{"compound": "monoclinic AlB7N6As2", "space_group": "Pm", "method": "PBE+D3(BJ)", "density [g/cm³]": 2.855, "mean distance to the nearest neighbour [Å]": 1.608, "lattice constant a [Å]": 4.310, "lattice constant b [Å]": 2.564, "lattice constant c [Å]": 17.78, "β of the conventional cell [°]": 94.98}
{"compound": "MnPTe3", "space_group": "C2/m", "method": "rev-vdW-DF2", "density [g/cm³]": 5.802, "mean distance to the nearest neighbour [Å]": 2.551, "lattice constant a [Å]": 6.788, "lattice constant b [Å]": 11.70, "lattice constant c [Å]": 7.125, "β of the conventional cell [°]": 108.4}
{"compound": "Zn4Te3Se", "space_group": "Pm-3m", "method": "DFT-PBEsol", "density [g/cm³]": 6.924, "mean distance to the nearest neighbour [Å]": 2.789, "lattice constant a [Å]": 5.577, "mean distance from the Zn site to its 6 nearest neighbours [Å]": 2.789}
{"compound": "trigonal Ni3RuSi2", "space_group": "P-3m1", "method": "DFT-PBE", "density [g/cm³]": 7.985, "mean distance to the nearest neighbour [Å]": 2.373, "lattice constant a [Å]": 3.930, "lattice constant c [Å]": 5.183, "mean distance from the Ru site to its 14 nearest neighbours [Å]": 2.633}